Computed values

Crystal  Space group  Case  Functional  Remark  Highest-frequency Γ mode without LO–TO splitting [cm^-1]
C2F6Hg2O6S2  P-1, triclinic  at 1.5 gigapascals  SevenNet-0+D3(BJ) (machine-learned potential)  without LO-TO splitting  1168